First-principles data

Compound; Space group; Theory; Result
Rb3Bi2ScS6; C2/m; r2SCAN+rVV10; E_f -1.29 eV/atom
V2F7; P21; r2SCAN+U; "mean V Bader volume 7.4 Å3; mean F Bader volume 14.2 Å3"
RbPuGe2Cl8; P-1; r2SCAN+rVV10; "minimum Ge–Cl interatomic distance 2.29 angstrom; minimum Pu–Cl interatomic distance 2.68 angstrom; minimum Rb–Cl interatomic distance 3.17 angstrom"
rubidium hexafluoridobromate(V); R-3; DFT-r2SCAN; "electron occupation of the 4p subshell per rubidium atom 6.0; band center ε_4p − E_VBM of occupied Rb states -7.26 eV; electron occupation of the 4p subshell per bromine atom 2.2; band center ε_4p − E_VBM of occupied Br states -7.01 eV; electron occupation of the 2p subshell per fluorine atom 5.4; band center ε_2p − E_VBM of occupied F states -2.62 eV"